Simulation summary

crystal & symmetry & system & functional & remark & surface energy per unit area [J m⁻²] & measured \\
\hline
titania-II(100) surface & No. 60 & 6.8 Å film & PET-OMat-S (machine-learned potential) & - & 1.06 & TiO2 (rutile, P42/mnm): mean surface energy 2.2 J/m² (calorimetry) \\
SnGe$_2$STe$_2$(010) surface & No. 8 & 8.4 Å film & WC & doubtful: it includes the strain energy of another functional's geometry & 0.40 & - \\
BaSrF$_4$(100) surface & No. 129 & 4.2 Å film & PBEsol & - & 0.44 & - \\
rock-salt yttrium arsenide(001) surface & - & 17.2 Å film & SevenNet-l3i5 (machine-learned potential) & - & 0.63 & - \\
HfNiGeSi(010) surface & No. 11 & 5.5 Å film & LDA & doubtful: it includes the strain energy of another functional's geometry & 2.02 & - \\
tantalum metal (Ta) & No. 229 & (110)-oriented surface, 21.1 Å film & MS2 & doubtful: it includes the strain energy of another functional's geometry & 2.62 & Ta (bcc, Im-3m): mean surface energy 2.9 J/m² (value for 0 K) \\
hcp copper(0001) surface & - & 10.3 Å film & SevenNet-0 (machine-learned potential) & - & 1.30 & Cu (Fm-3m): mean surface energy 1.6 J/m² (solid just below melting point, approximate) \\
CuZn2As2O8 & P-1 & (001) surface, 6.3 Å film & r2SCAN+D3(BJ) & doubtful: it includes the strain energy of another functional's geometry & 0.50 & - \\
Sc3AlN4 & R-3m & (11-20) surface, 4.7 Å film & PW91 & doubtful: it includes the strain energy of another functional's geometry & 3.02 & - \\
VTaO$_4$(100) surface & No. 119 & 7.7 Å film & PBEsol & - & 0.90 & - \\
face-centered cubic cobalt(111) surface & - & 6.1 Å film & PBE & - & 2.16 & Co (Fm-3m): mean surface energy 2.282 J/m² (high temperature, near melting point) \\
manganese metal (Mn) & No. 225 & (001)-oriented surface, 13.8 Å film & MEAM (force field) & - & 1.59 & - \\
Sc4InN5 & Immm & (010) surface, 4.6 Å film & PBE & - & 1.00 & - \\
TaNbN2 & Imm2 & (100) surface, 8.9 Å film & r2SCAN & doubtful: it includes the strain energy of another functional's geometry & 3.29 & - \\
PdGa2Al2Ge & R3m & (11-20) surface, 8.6 Å film & PBE & doubtful: it includes the strain energy of another functional's geometry & 0.72 & - \\
InGa2P2As & Cm & (010) surface, 6.0 Å film & PBEsol & - & 0.77 & - \\
ScTlS$_2$(11$\bar{2}$0) surface & No. 194 & 3.8 Å film & r2SCAN & doubtful: it includes the strain energy of another functional's geometry & 0.43 & - \\
TiNiCu(110) surface & No. 107 & 4.4 Å film & PBE & - & 1.68 & - \\
W$_4$Re(0001) surface & No. 166 & 9.1 Å film & EAM (force field) & - & 3.06 & - \\
chalcopyrite CuInS2 & I-42d & (110) surface, 9.9 Å film & PET-OMat-S (machine-learned potential) & - & 0.40 & - \\
WHfO4 & Pmn21 & (100) surface, 6.1 Å film & r2SCAN & doubtful: it includes the strain energy of another functional's geometry & 1.06 & - \\
chalcopyrite AgInS2 & I-42d & (110) surface, 8.2 Å film & PBEsol+D3(BJ) & doubtful: it includes the strain energy of another functional's geometry & 0.66 & - \\
C11b tungsten disilicide(001) surface & - & 3.9 Å film & PBEsol & doubtful: it includes the strain energy of another functional's geometry & 2.69 & - \\
Ga$_2$AlSb$_3$(100) surface & No. 44 & 6.5 Å film & r2SCAN & - & 0.62 & - \\